crystal  symmetry  case  functional  remark  result
amorphous Si3N4 film surface with NH2 and NH site densities of 4.3 and 4.3 nm⁻², respectively  -  reaction [CHO2]* + Hf(NMe2)4 → NMe2* + [CHO2]Hf(NMe2)3 (Hf(NMe2)4 = tetrakis(dimethylamido)hafnium) at a full inhibitor layer of HCOOH (bound by HCOOH + NH2* → CHO2* + NH3; 4.3 per nm²), less one molecule per cell,, 1.16 nm² cell  r²SCAN+rVV10  not checked against measurements; its edge-sharing tetrahedra may be unusually reactive; one patch of a glass that a learned potential made; the slab has a lower form  E(adsorbed products) − E(separated reactants) -1.60 eV; ΔEr for non-interacting reactants going to non-interacting products -0.83 eV
quartz (SiO2)  P3221, no. 154  silicon-site silver, charge -2, spin 1/2, about C2 symmetry, nucleus: Si with 4 O at 1.59 to 1.62 Å, 6.23 Å from the atom with the most spin, mean of 2 alike  HSE06  the isotropic part lacks core polarization  isotropic hyperfine constant a(²⁹Si) -0.83 MHz; axial component b of the ²⁹Si hyperfine tensor (A∥ = a + 2b) -0.13 MHz
[RuF(OH)3(H2O)2] species in an aqueous medium  -  octahedral, triplet  B3LYP-D4/C-PCM with 12 explicit outer waters  -  average ruthenium–fluorine bond length 1.968 Å; mean Ru–O(hydroxo) distance 1.934 Å; mean ruthenium–oxygen distance for inner-sphere water ligands 2.106 Å; hydrogen-bond number NHB (donor: solute, acceptor: outer waters) 5; number of hydrogen bonds donated to the solute by outer-shell water molecules 5
MoCl5-reacted AlN(0001) (N-H* → N-MoCl4*, HCl byproduct) with an initial termination of NH2 on 3/4 and NH3 on 1/4 of the top Al sites  -  H2 adsorbed, 1.00 nm² cell  HSE06-D3(BJ)//r²SCAN+rVV10  not checked against measurements; the polar slab has an unscreened field; the precursor's own reaction is doubtful  energy change on adsorption of the intact molecule (negative if bound) -0.02 eV
corundum (Al2O3)  -  interstitial oxygen neighboring interstitial oxygen, in its lowest form at each charge  r2SCAN  not checked against measurements  relaxation volume ΔV_rel of the +1 charge state, Fermi energy at the valence band edge 20.2 Å^3; relaxation volume at charge +1, Fermi level at the bottom of the conduction band 28.2 Å^3
amorphous In-Ga-Zn oxide (In:Ga:Zn = 2:1:1)  -  O atom (bonded to 1 In and 2 Ga; 3.66 Å from the defect) at an O vacancy holding one H (charge -1; as H on metal; the missing O was bonded to 1 In, 1 Ga and 1 Zn; nearest metals In at 2.2 Å, In at 2.6 Å, Ga at 3.3 Å, Zn at 3.6 Å and Ga at 3.8 Å)  r2SCAN  such values missed their lab check; a learned potential made the glass; it may ionize in a larger cell; metals trap two of the electrons, and in HSE06 such forms are almost never as stable as charge +1; includes a lasting rearrangement of the glass  ¹⁷O quadrupolar coupling constant C_Q 5.46 MHz; EFG asymmetry parameter η 0.82
bcc Mo Σ3[1-10](77-8)/(-1-14) ATGB  -  -  RPBE  the same calculation in r2SCAN missed its lab check  γGB 0.875 J/m2
decomposition of surface-bound Al(CH3)F2 to surface-bound Al(CH3)F and fluorine adatom on Rh(111)  -  -  harmonic transition-state theory on RPBE//rev-vdW-DF2  the saddle has no imaginary mode on a rigid slab  log10 of the forward rate constant in s⁻¹ at 200 °C 1.1; log10 of the forward rate constant in s⁻¹ at 300 °C 3.3; log10 of the forward rate constant in s⁻¹ at 400 °C 4.8; log10 kb (s⁻¹ per site, unit coverages) at 300 °C 11.7; log10 of the reaction probability per gas-surface collision at 300 °C -10.7
gaseous MgH(NH2)  -  name: amidohydridomagnesium  r²SCAN-D4//ωB97X-D3(BJ)  not checked against measurements  first vertical ionization energy 8.74 eV; adiabatic IP 8.45 eV
amorphous InGaZnO4 with a low mass density of 5.24 g cm⁻³  -  Zn atom (neighbours O at 1.84, 1.90 and 1.97 Å; nearest metal Ga at 3.14 Å; 2.07 Å from the defect) at an O vacancy (charge +1; the missing O was bonded to 2 Ga and 1 Zn; nearest metals Ga at 1.8 Å, Zn at 2.1 Å, Ga at 2.7 Å, Zn at 3.1 Å and Zn at 3.6 Å)  LAK on r²SCAN geometries  not checked against measurements; a learned potential made the glass; the isotropic part lacks core polarization; this form is never the stable one in HSE06  a_iso(⁶⁷Zn) -1.9 MHz; principal ⁶⁷Zn hyperfine coupling constant of smallest magnitude -5.1 MHz; ⁶⁷Zn hyperfine principal value (intermediate in magnitude) 6.4 MHz; ⁶⁷Zn hyperfine tensor eigenvalue of greatest magnitude -6.8 MHz
the gas-phase dissociation TaOI2⁺ → TaOI⁺ + I  -  -  ωB97M-V//ωB97X-D3(BJ)  not checked against measurements  D(0 K) 3.13 eV
gaseous Hf(NCO)2  -  name: bis(isocyanato)hafnium  r²SCAN-D4//ωB97X-D3(BJ)  -  E(triplet) − E(singlet) 0.27 eV
O diffusion from below toward the Si-terminated (111) facet of C54 TiSi2  -  axes a < b < c, the most weakly bound atom of an adsorbed layer of 10.3 O atoms/nm² (7 per cell), with the others left on the surface, from its most stable site up to 2.15 Å deep to that on the surface  rev-vdW-DF2 + harmonic transition-state theory  not checked against measurements; the clean surface is partly reconstructed; metastable, as a structure with another adatom moved lies lower  log₁₀(k/s⁻¹) at 200 °C -10.2; log₁₀(k/s⁻¹) at 300 °C -6.2; log₁₀(k/s⁻¹) at 400 °C -3.4
otherwise Br-covered Si(001)-2×1  -  reaction PH3(g) → PH2* + H* (dissociative adsorption) at the two atoms of one dimer (bare Si and bare Si), 2.36 nm² cell  HSE06-D3(BJ)//r²SCAN+rVV10 with a ωB97M-V cluster correction  r2SCAN+rVV10 missed its lab check on barriers  activation energy with respect to the adsorbed reactant 0.98 eV; TS energy vs. separated reactants -0.51 eV; reverse barrier height Eb,rev 2.03 eV
wurtzite CoO(0001) with 5.7 bridging OH per nm² (a model of cobalt's native oxide)  -  reaction Ru(EtCp)2 → C14H17Ru* + H* (by C-H scission, and then H2O leaves to the gas; Ru(EtCp)2 = bis(ethylcyclopentadienyl)ruthenium) at a full inhibitor layer of acetic acid (bound by AcOH + OH* → C2H3O2* + H2O; 5.7 per nm²), less one molecule per cell,, 1.40 nm² cell  r²SCAN+rVV10  not checked against measurements  apparent activation energy relative to the separated reactants 0.78 eV; energy barrier with respect to the adsorbed state 1.62 eV; ΔE‡ shift of the TS level by the inhibitor (inhibited − uninhibited, best site on each) 0.68 eV; E(adsorbed products) − E(separated reactants) 0.63 eV; ΔEr for non-interacting reactants going to non-interacting products 1.93 eV
wurtzite Al0.75Sc0.25N with Be on 6.25% of the cation sites and compensating vacancies on 2.08% of the N sites  -  stress-free, one quasi-random Al33Sc12Be3N47 cell  r²SCAN+rVV10  -  mean basal-plane Born effective charge of Al (⊥ c) 2.57 e; mean BEC of Al along c 2.72 e; mean basal-plane Born effective charge of Sc (⊥ c) 2.98 e; mean BEC of Sc along c 3.19 e; mean basal-plane Born effective charge of Be (⊥ c) 1.87 e; mean BEC of Be along c 1.67 e